{"compound": "4H-carborundum", "system": "-0.8% biaxial strain parallel to (11-20)", "method": "GFN1-xTB (tight binding)", "electron band mass [m₀]": 0.54, "measured": "unstrained SiC (4H, P63mc): electron mass 0.36 m_e (conductivity)"}
{"compound": "Rh2O3(II)-type diindium trioxide", "system": "+1.5% biaxial strain parallel to (001)", "method": "r²SCAN", "electron band mass [m₀]": 0.17, "measured": "unstrained In2O3 (Ia-3): electron mass 0.3 m_e (crystalline)"}
{"compound": "InGaSTe", "space_group": "Pmn21", "system": "-1.5% uniaxial strain along [100]", "method": "RPBE", "remark": "doubtful", "electron band mass [m₀]": 0.25}
{"compound": "Cd3SeTe2", "space_group": "Imm2", "system": "+1.5% biaxial strain in the (010) plane", "method": "r²SCAN", "electron band mass [m₀]": 0.09}
{"compound": "GaTe", "system": "sheet, +4% uniaxial strain in its plane, at right angles to a shortest lattice vector, other dimensions held", "method": "PBEsol+D3", "electron band mass [m₀]": 0.21}
{"compound": "FeBiLaScO6", "space_group": "R3, No. 146", "method": "GGA-PBE", "remark": "doubtful", "electron band mass [m₀]": 2.94}
{"compound": "ordered Sc0.5In0.25Al0.25N", "space_group": "Pmmm, No. 47", "system": "10 GPa", "method": "GGA-PBEsol", "electron band mass [m₀]": 0.26}
{"compound": "ordered MgS0.25Se0.5Te0.25", "space_group": "P3m1, No. 156", "method": "GGA-PBE", "electron band mass [m₀]": 0.21}
{"compound": "cubic perovskite lead metastannate", "method": "r²SCAN", "electron band mass [m₀]": 0.27}
{"compound": "Zn4SSe2Te", "space_group": "Pmm2", "method": "GGA-PBE", "electron band mass [m₀]": 0.11}
{"compound": "CaPbTe2 (calcium lead telluride)", "space_group": "P4/mmm, No. 123", "system": "+1.6% biaxial strain parallel to (001)", "method": "TPSS", "electron band mass [m₀]": 0.15}
{"compound": "tetragonal potassium chlorostannate", "space_group": "P4/mnc, No. 128", "system": "uniaxially strained by -3% along [001]", "method": "r²SCAN", "electron band mass [m₀]": 0.58}
{"compound": "Na2ZnSnO4 (sodium zinc tin oxide)", "space_group": "P1, No. 1", "method": "mBJ", "electron band mass [m₀]": 0.49}
{"compound": "LaFeLu2O6 (lanthanum iron lutetium oxide)", "space_group": "Amm2, No. 38", "method": "GGA-PBE", "remark": "doubtful", "electron band mass [m₀]": 4.47}
{"compound": "hexagonal La2O3", "space_group": "P-3m1", "method": "r²SCAN", "electron band mass [m₀]": 1.28}
{"compound": "CePdSn", "space_group": "F-43m", "method": "r²SCAN", "remark": "doubtful: the gap is so narrow that the bands may be inverted", "electron band mass [m₀]": 6.75}
{"compound": "K2CdF2Br2", "space_group": "P4/mmm", "system": "on the lattice of K2CdF2I2", "method": "rev-vdW-DF2", "electron band mass [m₀]": 0.47}
{"compound": "B2PN", "system": "two-dimensional (2D) nanosheet, uniaxial strain of +1.6% parallel to the shortest primitive vector", "method": "GFN1-xTB (tight binding)", "electron band mass [m₀]": 0.56}
{"compound": "zirconium(IV) bromide (ZrBr4)", "space_group": "P2/c, No. 13", "method": "rev-vdW-DF2", "remark": "doubtful: the k-points may have missed a band edge, or a crossing of bands", "electron band mass [m₀]": 2.98}
{"compound": "Ba3HfSn2O9 (barium hafnium tin oxide)", "space_group": "P4/mmm, No. 123", "system": "uniaxial [110] strain of +1%, laterally clamped", "method": "GGA-PBEsol", "electron band mass [m₀]": 0.25}
{"compound": "Ta3N5", "space_group": "Imm2", "method": "r²SCAN", "electron band mass [m₀]": 1.51}
{"compound": "orthorhombic magnesium germanium nitride", "method": "vdW-DF-cx", "electron band mass [m₀]": 0.24}
{"compound": "YInGaN3 (yttrium indium gallium nitride)", "space_group": "C2/m, No. 12", "system": "keeping the YInAlN3 lattice", "method": "GGA-PBE", "electron band mass [m₀]": 0.13}
{"compound": "aluminium arsenide (AlAs)", "system": "(001) in-plane biaxial strain of +1%, no out-of-plane cell relaxation", "method": "GGA-PBEsol", "remark": "doubtful: the result may have an error that comes from the set-up or the analysis", "electron band mass [m₀]": 0.33, "measured": "unstrained AlAs (F-43m): electron mass 0.71 m_e (low temperature)"}
{"compound": "ZnGeO2", "space_group": "P4/nmm, No. 129", "system": "keeping the SnGeO2 lattice", "method": "rev-vdW-DF2", "electron band mass [m₀]": 0.52}
{"compound": "TiSiC2", "space_group": "P3m1, No. 156", "system": "(0001) in-plane biaxial strain of +2%, no out-of-plane cell relaxation", "method": "LDA", "electron band mass [m₀]": 0.85}
{"compound": "rhombohedral barium metatitanate", "system": "(0001) in-plane biaxial strain of +2%, no out-of-plane cell relaxation", "method": "AM05", "electron band mass [m₀]": 2.11, "measured": "unstrained BaTiO3 (phase not stated): electron mass 10 m_e (smallest effective mass, slightly oxygen-deficient)"}
{"compound": "TiLi4CO6", "space_group": "C2, No. 5", "method": "r²SCAN", "remark": "doubtful", "electron band mass [m₀]": 8.08}
{"compound": "ordered BiSbS1.5Te1.5", "space_group": "R3m, No. 160", "method": "PBE+D3(BJ)", "remark": "doubtful: the k-points may have missed a band edge, or a crossing of bands", "electron band mass [m₀]": 0.58}
{"compound": "Si2As3PO14", "space_group": "P1, No. 1", "system": "+2% biaxial strain parallel to (001)", "method": "GGA-PBEsol", "electron band mass [m₀]": 0.48}
{"compound": "ordered K0.5Li0.5Se", "space_group": "P6_3/mmc, No. 194", "method": "GGA-PBEsol", "electron band mass [m₀]": 0.52}
{"compound": "CdSc2S4 (cadmium scandium sulfide)", "space_group": "P1, No. 1", "method": "LDA", "remark": "doubtful", "electron band mass [m₀]": 1.98}